First-principles data

According to ωB97X-D3(BJ), the complex of WH4F2 with AlH2F formed when WH3F3 and AlH3 exchange ligands in the gas phase (multiplicity = 1) has an order of the additional fluorine-aluminum bond between the two reacting species from Mayer analysis of 0.80 and a sum of Hirshfeld charges on the atoms of the first reactant of -0.26 e.